First-principles data

Q: What does r2SCAN shifted to the HSE06 gap with spin–orbit coupling give for Bi6ZrO8(PO4)2 [C2, no. 5]?
A: The refractive index at 589 nm (at 9° from a) is 2.18, the refractive index at 589 nm (along b) is 2.26 and the refractive index at 589 nm (nearly perpendicular to the ab plane) is 2.30.

Q: What does r2SCAN shifted to the HSE06 gap give for NaYCd2O4 [I4/mmm, no. 139]?
A: The refractive index at 589 nm (across c) is 2.10 and the refractive index at 589 nm (along c) is 2.13.

Q: What does r2SCAN+rVV10 shifted to the HSE06 gap give for C10H8Br2CdN2 [C2/c, no. 15]?
A: The refractive index at 589 nm (at 25° from c) is 1.69, the refractive index at 589 nm (along b) is 1.96 and the refractive index at 589 nm (at 42° from a) is 2.15.

Task: estimate the r2SCAN+rVV10 shifted to the HSE06 gap result for CeSCl [Pbca].
Answer: refractive index at 589 nm (along a) 2.17, refractive index at 589 nm (along b) 2.04 and refractive index at 589 nm (along c) 2.15

Q: What does r2SCAN shifted to the HSE06 gap give for orthorhombic Ag2SO4?
A: The refractive index at 589 nm (along a) is 1.85, the refractive index at 589 nm (along b) is 1.82 and the refractive index at 589 nm (along c) is 1.81.
When it is measured, the refractive index is 1.758.

Task: estimate the r2SCAN+U+rVV10 shifted to the HSE06 gap result for RbCuMoCl6 [C2].
Answer: refractive index at 589 nm (along b) 1.69, refractive index at 589 nm (at 11° from c) 1.81 and refractive index at 589 nm (at 15° from a) 2.27

Task: estimate the r2SCAN+rVV10 shifted to the HSE06 gap result for C15H14N4O6 [P-1, no. 2].
Answer: refractive index at 589 nm (at 37° from b) 1.61, refractive index at 589 nm (at 11° from a) 2.48 and refractive index at 589 nm (at 33° from c) 3.22

Q: What does r2SCAN+rVV10 shifted to the HSE06 gap give for ordered InSe0.75S0.25 [P63mc, no. 186]?
A: The refractive index at 589 nm (across c) is 2.90 and the refractive index at 589 nm (along c) is 3.01.

Task: estimate the r2SCAN+U+rVV10 shifted to the HSE06 gap result for NiMn2O6 [C2/m, no. 12].
Answer: refractive index at 589 nm (perpendicular to the ab plane) 2.39, refractive index at 589 nm (along a) 3.07 and refractive index at 589 nm (along b) 3.07

Task: estimate the r2SCAN+rVV10 shifted to the HSE06 gap result for CsPaSb2 [R-3m, no. 166].
Answer: refractive index at 589 nm (across c) 3.45 and refractive index at 589 nm (along c) 3.56

Q: What does r2SCAN+U+rVV10 shifted to the HSE06 gap give for CsTiI2Cl [Cmcm, no. 63]?
A: The refractive index at 589 nm (along a) is 1.98, the refractive index at 589 nm (along b) is 1.94 and the refractive index at 589 nm (along c) is 2.01.

Task: estimate the r2SCAN+U shifted to the HSE06 gap result for NiMoF6 [R-3, no. 148].
Answer: refractive index at 589 nm (across c) 1.68 and refractive index at 589 nm (along c) 1.71

Q: What does r2SCAN shifted to the HSE06 gap with spin–orbit coupling give for KBi(SO4)2 [R32]?
A: The refractive index at 589 nm (across c) is 1.78 and the refractive index at 589 nm (along c) is 1.83.

Task: estimate the r2SCAN+U shifted to the HSE06 gap result for K3MoF8 [C2/c].
Answer: refractive index at 589 nm (along b) 1.53, refractive index at 589 nm (along c) 1.55 and refractive index at 589 nm (perpendicular to the bc plane) 1.56

Q: What does r2SCAN+rVV10 shifted to the HSE06 gap give for SrCdGeCl6 [P42nm, no. 102]?
A: The refractive index at 589 nm (across c) is 1.95 and the refractive index at 589 nm (along c) is 1.97.

Task: estimate the r2SCAN+rVV10 shifted to the HSE06 gap result for C12H10CoN2O6 [C2/c, no. 15].
Answer: refractive index at 589 nm (at 27° from a) 1.61, refractive index at 589 nm (along b) 2.01 and refractive index at 589 nm (at 36° from c) 2.01

Task: estimate the r2SCAN+rVV10 shifted to the HSE06 gap result for Cs2Ag2SnTe4 [Fmm2, no. 42].
Answer: refractive index at 589 nm (along a) 3.94, refractive index at 589 nm (along b) 3.08 and refractive index at 589 nm (along c) 4.28

Q: What does r2SCAN+U shifted to the HSE06 gap give for MnSb2O6Se [C2/c, no. 15]?
A: The refractive index at 589 nm (along b) is 2.11, the refractive index at 589 nm (at 49° from a) is 2.21 and the refractive index at 589 nm (at 36° from c) is 2.23.

Task: estimate the r2SCAN+U shifted to the HSE06 gap result for La2MnSbO7 [Imma, no. 74].
Answer: refractive index at 589 nm (along a) 2.27, refractive index at 589 nm (along b) 2.12 and refractive index at 589 nm (along c) 2.16

Q: What does r2SCAN shifted to the HSE06 gap give for double perovskite Sr2YTaO6?
A: The refractive index at 589 nm (nearly perpendicular to the ab plane) is 1.98, the refractive index at 589 nm (along b) is 1.99 and the refractive index at 589 nm (at 6° from a) is 1.99.

Task: estimate the r2SCAN shifted to the HSE06 gap result for Bi2CuO3(SO4) [C2/c, no. 15].
Answer: refractive index at 589 nm (along c) 1.91, refractive index at 589 nm (perpendicular to the bc plane) 2.01 and refractive index at 589 nm (along b) 2.12

Q: What does r2SCAN+U shifted to the HSE06 gap give for La2MgMoO6 [P-1, no. 2]?
A: The refractive index at 589 nm (at 30° from a) is 2.22, the refractive index at 589 nm (at 22° from c) is 2.29 and the refractive index at 589 nm (at 26° from b) is 2.33.

Q: What does r2SCAN shifted to the HSE06 gap with spin–orbit coupling give for Bi14O16(SeO4)5 [C2, no. 5]?
A: The refractive index at 589 nm (perpendicular to the ab plane) is 2.25, the refractive index at 589 nm (along b) is 2.32 and the refractive index at 589 nm (along a) is 2.35.

Task: estimate the r2SCAN+rVV10 shifted to the HSE06 gap result for Sm2(C4O4)3·4H2O [P21/c, no. 14].
Answer: refractive index at 589 nm (at 31° from c) 1.76, refractive index at 589 nm (along b) 1.94 and refractive index at 589 nm (at 18° from a) 2.05

Q: What does r2SCAN shifted to the HSE06 gap give for SrHfS3 [R3c]?
A: The refractive index at 589 nm (across c) is 2.96 and the refractive index at 589 nm (along c) is 3.01.

Q: What does r2SCAN shifted to the HSE06 gap give for Ba4LaTiNb3O15 [P3m1]?
A: The refractive index at 589 nm (across c) is 2.26 and the refractive index at 589 nm (along c) is 2.16.

Q: What does r2SCAN+rVV10 shifted to the HSE06 gap give for C21H14ClFO2 [P-1, no. 2]?
A: The refractive index at 589 nm (at 48° from b) is 1.65, the refractive index at 589 nm (at 34° from a) is 1.87 and the refractive index at 589 nm (at 41° from c) is 2.36.

Task: estimate the r2SCAN+U+rVV10 shifted to the HSE06 gap result for Rb2TlCrBr6 [P21/c, no. 14].
Answer: refractive index at 589 nm (at 5° from a) 2.17, refractive index at 589 nm (along b) 2.22 and refractive index at 589 nm (nearly perpendicular to the ab plane) 2.24

Task: estimate the r2SCAN shifted to the HSE06 gap result for U3O8(OH)2 [P-1].
Answer: refractive index at 589 nm (at 25° from b) 1.97, refractive index at 589 nm (at 50° from a) 2.01 and refractive index at 589 nm (at 40° from a) 2.06

Q: What does r2SCAN shifted to the HSE06 gap give for Pb2HgF6 [Immm, no. 71]?
A: The refractive index at 589 nm (along a) is 1.83, the refractive index at 589 nm (along b) is 1.84 and the refractive index at 589 nm (along c) is 1.85.

Q: What does r2SCAN shifted to the HSE06 gap give for ZrGe2O6 [C2/c, no. 15]?
A: The refractive index at 589 nm (along c) is 1.75, the refractive index at 589 nm (along b) is 1.78 and the refractive index at 589 nm (perpendicular to the bc plane) is 1.82.

Q: What does r2SCAN shifted to the HSE06 gap give for KBaYSi2O7 [P21/c, no. 14]?
A: The refractive index at 589 nm (perpendicular to the ab plane) is 1.69, the refractive index at 589 nm (along b) is 1.71 and the refractive index at 589 nm (along a) is 1.71.